Simulation summary

DFT (PBEsol) gives wurtzite GaN doped with 8.33% Sc on the cation sites (σ = 0, Ga44Sc4N48 SQS (one configuration), homogeneous P reversal, wurtzite → h-BN-like → inverted wurtzite) (remark: the same calculation in r2SCAN+rVV10 missed its lab check; real films switch at far lower fields) an intrinsic coercive field from the path's steepest slope (forward) of 34.2 MV/cm and an intrinsic coercive field from the path's steepest slope (backward) of 34.5 MV/cm.
ωB97M-V//ωB97X-D3(BJ) gives gaseous Pd(allyl)F (name: (allyl)fluoropalladium) a C 2p share of the extra electron's orbital in the relaxed anion of 54 %, a Pd 4d share of the extra electron's orbital in the relaxed anion of 38 %, a F 2p share of the extra electron's orbital in the relaxed anion of 4 % and a root-mean-square radius of the extra electron's orbital in the relaxed anion of 1.9 Å.